## tetragonal K2HgSnSe4 (#121)
r2SCAN+rVV10 results
Fröhlich coupling α of the holes: 2.06
binding of the holes' large polaron: 41.5 meV
mean energy of the longitudinal polar phonons: 19 meV
static permittivity behind the polarons: 10.5

## trigonal Li2CdS2 (#164)
r2SCAN+rVV10 results
Fröhlich coupling α of the holes: 2.46
binding of the holes' large polaron: 95.6 meV
mean energy of the longitudinal polar phonons: 37 meV
static permittivity behind the polarons: 13.9

## orthorhombic LiCaP (#62)
r2SCAN results
Fröhlich coupling α of the holes: 0.98
binding of the holes' large polaron: 40.2 meV
electronic permittivity behind the polarons: 7.29
static permittivity behind the polarons: 16.4
mean energy of the longitudinal polar phonons: 41 meV

## rhombohedral MgTiF6 (#148)
r2SCAN results
Fröhlich coupling α of the holes: 11.09
mean energy of the longitudinal polar phonons: 70 meV
electronic permittivity behind the polarons: 2.23
static permittivity behind the polarons: 6.3

## monoclinic K2Sc2Se3S (#6)
r2SCAN+rVV10 results
Fröhlich coupling α of the holes: 1.54
binding of the holes' large polaron: 54.1 meV
mean energy of the longitudinal polar phonons: 35 meV
static permittivity behind the polarons: 13.2